First-principles data

- Y2CuS (Cmcm): r²SCAN with the coupling to phonons Sommerfeld coefficient γ in r2SCAN, with any correction for spin-orbit coupling 6.31 mJ/(mol K²)
- NaMgBO3 (C2/c): r2SCAN meta-GGA density 2.99 g/cm³, energy above competing phases -3 meV/atom, cohesive energy 5.53 eV/atom